First-principles data

Calculations on an O atom (bonded to 3 Ga; 2.82 Å from the defect) at an O vacancy holding one H (charge +1; as H on metal; the missing O was bonded to 2 Ga and 1 Zn; nearest metals Ga at 2.1 Å, Zn at 2.3 Å, Ga at 2.4 Å, Ga at 3.0 Å and Zn at 3.2 Å) in amorphous oxide of Ga and Zn in the atomic ratio 1:2 with LAK on r2SCAN geometries (remark: such values missed their lab check; a learned potential made the glass; includes a lasting rearrangement of the glass) yield a ¹⁷O C_Q of 5.86 MHz.

Calculations on an O atom (bonded to 2 In and 2 Zn at 1.93 to 2.30 Å) in amorphous In-Zn oxide (In:Zn = 2:1) (defect-free, quenched sample 8) with LAK on r2SCAN geometries (remark: such values missed their lab check; a learned potential made the glass; the sign means little, as η is near 1) yield a ¹⁷O C_Q of 2.55 MHz.

Calculations on an O atom (bonded to 2 Ga and 2 Zn at 1.85 to 2.25 Å) in amorphous oxide of Ga and Zn in the atomic ratio 1:1 (defect-free, quenched sample 4) with r2SCAN with semicore states (remark: such values missed their lab check; a learned potential made the glass) yield a ¹⁷O C_Q of -3.49 MHz.

Calculations on an O atom (bonded to 2 In and 1 Ga; 3.02 Å from the defect) at interstitial H (charge -1; as a hydroxyl; nearest metals Ga at 2.4 Å, In at 2.8 Å, In at 3.0 Å, In at 3.2 Å and Ga at 3.2 Å) in amorphous In-Ga-Zn-O (In:Ga:Zn = 3:2:1) with HSE06 on r2SCAN geometries (remark: such values missed their lab check; a learned potential made the glass; it may ionize in a larger cell; metals trap two of the electrons, and in HSE06 such forms are almost never as stable as charge +1; includes a lasting rearrangement of the glass) yield a ¹⁷O C_Q of 6.65 MHz.

Calculations on an O atom (bonded to 1 In and 3 Zn; 3.33 Å from the defect) at an O vacancy with one H 3.3 Å away (charge -1; as H on metal; the missing O was bonded to 2 In and 2 Zn; the metals nearest to the vacant site are In at 1.6 Å, Zn at 1.8 Å, Zn at 2.0 Å, Zn at 2.3 Å and Zn at 3.6 Å) in amorphous In-Ga-Zn oxide (In:Ga:Zn = 5:1:6) with LAK on r2SCAN geometries (remark: such values missed their lab check; a learned potential made the glass; it may ionize in a larger cell; metals trap two of the electrons, and in HSE06 such forms are almost never as stable as charge +1) yield a ¹⁷O C_Q of -2.49 MHz.

With LAK on r2SCAN geometries, we obtain for an O atom (bonded to 2 In and 2 Ga; to 2 In and 1 Ga without the defect; 3.13 Å from the defect) at interstitial H (charge +1; as a hydroxyl; nearest metals Zn at 2.3 Å, In at 2.6 Å, Ga at 2.8 Å, Zn at 2.9 Å and Ga at 2.9 Å) in amorphous In-Ga-Zn oxide (In:Ga:Zn = 1:3:2) (remark: such values missed their lab check; a learned potential made the glass; includes a lasting rearrangement of the glass) a ¹⁷O C_Q of 2.04 MHz.

With LAK on r2SCAN geometries, we obtain for an O atom (bonded to 1 In and 3 Ga; 3.97 Å from the defect) at interstitial H (charge -1; as a hydroxyl; nearest metals Ga at 2.5 Å, Ga at 2.5 Å, Ga at 2.5 Å, Ga at 2.6 Å and In at 2.8 Å) in amorphous oxide of In and Ga in the atomic ratio 1:2 (remark: such values missed their lab check; a learned potential made the glass; metals trap two of the electrons, and in HSE06 such forms are almost never as stable as charge +1; includes a lasting rearrangement of the glass; the sign means little, as η is near 1) a ¹⁷O C_Q of 2.10 MHz.

Calculations on an O atom (bonded to 2 In and 1 Ga; 1.76 Å from the defect) at interstitial H (charge -1; as a hydroxyl; nearest metals Zn at 2.6 Å, In at 2.9 Å, In at 2.9 Å, Ga at 3.0 Å and In at 3.1 Å) in amorphous In-Ga-Zn-O (In:Ga:Zn = 3:1:1) with HSE06 on r2SCAN geometries (remark: such values missed their lab check; a learned potential made the glass; it may ionize in a larger cell; metals trap two of the electrons, and in HSE06 such forms are almost never as stable as charge +1) yield a ¹⁷O C_Q of 3.52 MHz.